crystal; symmetry; theory; theoretical Eg (direct) [eV]
Fe2SeS3; P21; HSE06 hybrid DFT; 1.92